First-principles data

| Crystal | System | Theory | Remark | Specific resistance [fΩ m²] | Mean electron reflection probability (incident from the lower Cu) [%] | Mean electron reflection probability (incident from the upper Mo5Si3) [%] | Landauer conductance per area [×10¹⁵ S/m²] |
|---|---|---|---|---|---|---|---|
| fcc Cu(111) / Mo-terminated W5Si3-type Mo5Si3(110) junction | listed from the bottom up, matched at 12:2 surface cells, strained by up to 1.9%, close-packed rows parallel | r²SCAN + Landauer transport | this method missed its lab check on sharp joins of pure metals; an idealized interface; may not be converged | 2.23 | 76.1 | 43.1 | 0.2667 |